Compound & Space group & Functional & Remark & ΔE relative to I41/a [meV atom⁻¹] \\
\hline
NbO2 (niobium(IV) oxide) & No. 61 & LDA & doubtful: it includes the strain energy of another functional's geometry & 1.06 \\
HfZrO4 & Cmmm & WC & doubtful: it includes the strain energy of another functional's geometry & 33.68 \\
HgWO4 (mercury(II) tungstate) & No. 15 & HSE06 & doubtful: two programs disagree under PBEsol & -39.56 \\